Simulation summary

BiTaC2 [P3m1] by r2SCAN+rVV10 -> electronic density of states near the Fermi level (within about 0.2 eV) 0.346 states/eV per atom
NiAl3 [I4/mmm] by SCAN -> electronic density of states near the Fermi level (within about 0.2 eV) 0.485 states/eV per atom, average Fermi velocity 7.007 10⁵ m/s
orthorhombic NbOTe [Pmn2$_1$, orthorhombic] by WC -> electronic density of states near the Fermi level (within about 0.2 eV) 0.625 states/eV per atom
AuCu [Pmmn] by PW91+SOC -> electronic density of states near the Fermi level (within about 0.2 eV) 0.278 states/eV per atom, average Fermi velocity 10.05 10⁵ m/s